DFT results

Calculations on monoclinic CaNi$_2$Sn$_2$ [P2$_1$/m, No. 11] with DFT-PBE yield a shear modulus of 23.3 GPa and a Young's modulus of 64 GPa.

With r2SCAN+rVV10, we obtain for Cr2O5 [Pmmn] a shear modulus of 36 GPa and a Young's modulus of 89 GPa.

With DFT (r2SCAN), we obtain for hexagonal GeRuY [P$\bar{6}$2m, No. 189] a shear modulus of 74 GPa and a Young's modulus of 188 GPa.

Calculations on tetragonal NiZn with DFT (r2SCAN) yield a shear modulus of 70.4 GPa and a Young's modulus of 186 GPa.

Calculations on tetragonal Ru$_2$Si$_2$U [I4/mmm, No. 139] with DFT (r2SCAN) yield a shear modulus of 92 GPa and a Young's modulus of 234 GPa.

Calculations on monoclinic lithium metaborate (LiBO$_2$) [P2$_1$/c, No. 14] with r2SCAN+rVV10 yield a shear modulus of 42 GPa and a Young's modulus of 105 GPa.

Calculations on PrB6 [Pm-3m] with DFT-PBE yield a shear modulus of 114 GPa and a Young's modulus of 282 GPa.

With DFT (r2SCAN), we obtain for hexagonal GaNiSc [P6$_3$/mmc, No. 194] a shear modulus of 56 GPa and a Young's modulus of 144 GPa.

Calculations on monoclinic AlCuO$_5$P [C2/m, No. 12] with DFT (r2SCAN) yield a shear modulus of 50 GPa and a Young's modulus of 125 GPa.

Calculations on ScNiSi3 [Cmmm] with DFT (r2SCAN) yield a shear modulus of 88 GPa and a Young's modulus of 216 GPa.

Calculations on cadmium telluride (CdTe) with r2SCAN+rVV10 yield a shear modulus of 14 GPa and a Young's modulus of 37 GPa. In experiments on CdTe (F-43m), the shear modulus is 14 GPa (polycrystal, 298 K) and the Young's modulus is 35.9 GPa (ceramic, 298 K, hot pressed).

Calculations on tetragonal Au$_2$GdSi$_2$ [I4/mmm, No. 139] with DFT (r2SCAN) yield a shear modulus of 53 GPa and a Young's modulus of 138 GPa.

Calculations on ScNi2Ga [Fm-3m] with DFT-PBE yield a shear modulus of 49 GPa and a Young's modulus of 131 GPa.

Calculations on orthorhombic FePV [Pnma, No. 62] with DFT (r2SCAN) yield a shear modulus of 138 GPa and a Young's modulus of 345 GPa.

With DFT (r2SCAN), we obtain for cubic F$_6$K$_2$MnV [Fm$\bar{3}$m, No. 225] a shear modulus of 33 GPa and a Young's modulus of 86 GPa.

Calculations on ScZrTaB6 [P-6m2] with DFT (r2SCAN) yield a shear modulus of 248 GPa and a Young's modulus of 560 GPa.

Calculations on orthorhombic B$_2$Co$_3$La [Cmcm, No. 63] with DFT (r2SCAN) yield a shear modulus of 81 GPa and a Young's modulus of 202 GPa.

With r2SCAN+rVV10, we obtain for rhombohedral As$_2$Au$_3$KTl$_2$ [R$\bar{3}$m, No. 166] a shear modulus of 6.2 GPa and a Young's modulus of 17.5 GPa.

With DFT (r2SCAN), we obtain for tetragonal PbPt$_7$ [I4/mmm, No. 139] a shear modulus of 43 GPa and a Young's modulus of 121 GPa.

With r2SCAN+rVV10, we obtain for triclinic As$_3$InTl$_6$ [P$\bar{1}$, No. 2] (NM calculation) a shear modulus of 7 GPa and a Young's modulus of 20 GPa.

Calculations on rhombohedral Au$_3$Rb$_3$Sb$_2$ [R$\bar{3}$m, No. 166] with r2SCAN+rVV10 yield a shear modulus of 10 GPa and a Young's modulus of 25 GPa.

With DFT-PBE, we obtain for tetragonal La$_2$MgTm [P4/mmm, No. 123] a shear modulus of 15 GPa and a Young's modulus of 39 GPa.

With DFT (r2SCAN), we obtain for cubic Be$_{20}$Co$_2$Re [Fd$\bar{3}$m, No. 227] a shear modulus of 144 GPa and a Young's modulus of 331 GPa.

With DFT (r2SCAN), we obtain for orthorhombic Co$_2$NbTa$_2$W [Fmm2, No. 42] a shear modulus of 95 GPa and a Young's modulus of 252 GPa.